First-principles data

RPBE//rev-vdW-DF2 gives BHOC(CH3)(CHC(CH3)(O)) adsorbed on the Ni(111) surface (remark: the same calculation in rev-vdW-DF2 missed its lab check) a reaction energy of formation from gaseous BH3, H2O, CH4 and H2 of 5.21 eV. HSE06 gives the N_O defect in a-Ga-Zn-O (Ga/Zn = 5/1) (at an O site originally bonded to Ga at 1.86 Å, Ga at 1.89 Å, Ga at 1.98 Å, Fermi level at the conduction band minimum, against ½N2 and ½O2) (remark: a learned potential made the glass; not checked against measurements, and a related check on crystals missed; one site in one model; may include the glass's own relaxation) a defect formation energy, q = +1 of 6.37 eV and a defect formation energy, q = -1 of 2.83 eV. optB88-vdW//rev-vdW-DF2 gives RhH(PF3)3 adsorbed on the Al/Rh termination of RhAl(110) (remark: the same calculation in rev-vdW-DF2 missed its lab check; some starts fell apart, so it may be short-lived) an energy of formation from Rh(s), HF(g), PH3(g) and H2(g) of -8.48 eV. HSE06 predicts that the F_O defect in a-Ga-Zn-O (Ga/Zn = 1/1) (at an O site originally bonded to Ga at 1.92 Å, Ga at 1.96 Å, Zn at 2.00 Å, Zn at 2.21 Å, Fermi level at the conduction band minimum, against ½F2 and ½O2) (remark: a learned potential made the glass; not checked against measurements; one site in one model) has a defect formation energy, q = +1 of -0.21 eV. r²SCAN predicts that an O vacancy near the interface of SiO2 on the polar faces of 4H-SiC (4.0 Å into the amorphous SiO2 from interface 1, the Si face, (0001), of 4H-SiC against SiO2, at a site bonded to 2 Si, Fermi level at the VBM of 4H-SiC, against O2 molecules) (remark: one site in one model; not checked against measurements) has a formation energy (q = +1) of 6.60 eV and a formation energy (q = 0) of 6.03 eV. r2SCAN+rVV10//rev-vdW-DF2 predicts that CHCHCH adspecies on the Si termination of CoSi2(111) (remark: the same calculation in rev-vdW-DF2 missed its lab check) has an E_f (vs. CH4(g), H2(g)) of 3.42 eV. optB88-vdW//rev-vdW-DF2 predicts that CHCC adspecies on the Si termination of NiSi2(111) (remark: the same calculation in rev-vdW-DF2 missed its lab check) has an E_f (vs. CH4(g), H2(g)) of 5.31 eV. r²SCAN predicts that amorphous indium gallium zinc oxide (In:Ga:Zn = 1:4:1 in atomic ratio) with interstitial oxygen (at a site where it rests at charge 0 as a peroxide ion, with O bonded to Ga at 1.92 Å, Ga at 1.95 Å, and O bonded to Zn at 2.07 Å, In at 2.25 Å, Fermi level at the conduction band minimum, against ½O2) (remark: a learned potential made the glass; not checked against measurements, and a related check on crystals missed; a single hole may be bound too weakly; one site in one model) has a defect formation energy, q = -1 of -0.68 eV. optB88-vdW//rev-vdW-DF2 predicts that Al(CH3)3Cl adsorbed on the Al/Ir termination of IrAl(110) (remark: the same calculation in rev-vdW-DF2 missed its lab check) has an energy of formation from Al(s), CH4(g), HCl(g) and H2(g) of -0.51 eV. HSE06 predicts that interstitial oxygen in amorphous indium gallium oxide (In:Ga = 3:1) (at a site where it rests at charge 0 as a peroxide ion, with O bonded to In at 2.11 Å, In at 2.13 Å, and O bonded to In at 2.12 Å, Ga at 2.14 Å, Fermi level at the conduction band minimum, against ½O2) (remark: a learned potential made the glass; not checked against measurements, and a related check on crystals missed; one site in one model; includes a lasting rearrangement of the glass) has a defect formation energy, q = 0 of 1.12 eV. r²SCAN gives a-Al2O3/a-SiO2 interface with a nearby oxygen vacancy (3.1 Å into the amorphous SiO2 from interface 1, at a site bonded to 2 Si, Fermi level at the VBM of amorphous Al2O3, against O2 molecules) (remark: one site in one model; not checked against measurements) a formation energy (q = 0) of 5.42 eV. r2SCAN+rVV10//rev-vdW-DF2 predicts that Ru(cod)(CO) adsorbed on Ru(0001) (cod: 1,5-cyclooctadiene) (remark: the same calculation in rev-vdW-DF2 missed its lab check) has an energy of formation from Ru(s), CH4(g), H2O(g) and H2(g) of 8.74 eV.